First-principles data

- β-Si3N4(0001) (NH2: 6.0 nm⁻², NH: 6.0 nm⁻²), band of the symmetric N-H stretch of hydrogen-bonded NH2 bonded to N (one mode per cell) at the reacting site after the step N-MoF5* + N2H4 → N-MoF4(NHNH2)* + HF (earlier: MoF6 binds at N-H and loses F as HF; one surface proton had also moved), cell covering 1.5 square nanometres: rev-vdW-DF2 (remark: not checked against measurements; the product may have lower forms) integrated IR absorption intensity per cell, polarised along the surface normal 8.5 km/mol
- SiO2(101) (α-cristobalite, 4.9 single silanols/nm²), band of the C-C stretch of CH bonded to two C and Hf (mixed with the bend of CH bonded to two C and Hf; the 2nd highest in wavenumber of 3 such; 6 modes per cell) at the reacting site after the step O-H* + Hf(MeCp)2Me(OMe) → O-Hf(MeCp)2(OMe)* + CH4, cell covering 1.6 square nanometres: PBEsol (remark: not checked against measurements; the product may have lower forms; rough, from few k-points) infrared intensity per cell, sum of the two in-plane polarizations 21 km/mol
- H/Si(111) at 1 ML coverage (one H atop each surface Si), band of the Si-H stretch of SiH bonded to three Si (the higher in wavenumber of 2 such; 3 modes per cell) at the reacting site after the step Si-H* + SiMe3(NMe2) → Si-SiMe3* + HNMe2, cell covering 1.2 square nanometres: rev-vdW-DF2 (remark: not checked against measurements; the product may have lower forms) integrated IR absorption intensity per cell, polarised along the surface normal 27 km/mol
- hydroxylated α-Al2O3(0001) (15.3 bridging OH/nm²), band of the O-H stretch of hydrogen-bonded OH bonded to two Al and Mo (the lower in wavenumber of 2 such; one mode per cell) at the reacting site after the step O-H* + MoOCl4 → O-MoOCl3* + HCl, cell covering 1.4 square nanometres: PBEsol (remark: not checked against measurements; the product may have lower forms; rough, from few k-points) infrared intensity per cell, sum of the two in-plane polarizations 910 km/mol
- hydroxylated m-HfO2(-111) with 2.3 terminal and 2.3 bridging OH groups per nm², band of the O-H stretch of hydrogen-bonded OH bonded to two Hf (the lower in wavenumber of 2 such; one mode per cell) at the reacting site after the step O-H* + HfI4 → O-HfI3* + HI, cell covering 1.3 square nanometres: PBEsol (remark: not checked against measurements; the product may have lower forms; rough, from few k-points) infrared intensity per cell, sum of the two in-plane polarizations 4000 km/mol
- uncovered (0001) face of ruthenium, band of the symmetric Si-C stretch of CH3 bonded to Ru and Si (mixed with the skeletal bend at Ru bonded to C, 9 Ru and Si; one mode per cell) at the reacting site before the step Cl* + SiMe3* → SiMe3Cl (earlier: SiMe3Cl dissociates at its bond to Cl), cell covering 1.0 square nanometres: r2SCAN+rVV10 (remark: not checked against measurements) integrated IR absorption intensity per cell, polarised along the surface normal 1.6 km/mol
- AlN(10-10), with one NH2 on each top Al and one H on each top N, band of the symmetric N-H stretch of weakly hydrogen-bonded NH2 bonded to Al (2 modes per cell) at the reacting site before the step N-H* + SiMe3(NMe2) → N-SiMe3* + HNMe2, 0.9 nm² cell: rev-vdW-DF2 (remark: not checked against measurements) integrated IR absorption intensity per cell, polarised along the surface normal 0.2 km/mol
- hydroxylated (0001) face of wurtzite-phase ZnO with bridging OH at an areal density of 5.6 nm⁻², band of the symmetric Si-C stretch of CH3 bonded to Si (one mode per cell) at the reacting site after the step O-H* + SiMe3(NMe2) → O-SiMe3* + HNMe2, cell covering 1.1 square nanometres: PBEsol (remark: not checked against measurements; the slab has an unscreened polarization field; the product may have lower forms; rough, from few k-points) infrared intensity per cell, sum of the two in-plane polarizations 0.1 km/mol